DFT results

Y4SiPTeSe [#74], C2/m configuration, 50% heteroatomic pairs
functional: DFT (r2SCAN)
volume: 25 A^3/atom

Mo2Co3Al [P63/mmc]
functional: DFT-PBEsol
volume: 12 A^3/atom

Ni2Fe3 [#123], -0.8% uniaxial deformation along [100]
functional: DFT-PBEsol
volume: 11 A^3/atom

Ag2Au5V [#139]
functional: PET-OMat-S (machine-learned potential)
volume: 17 A^3/atom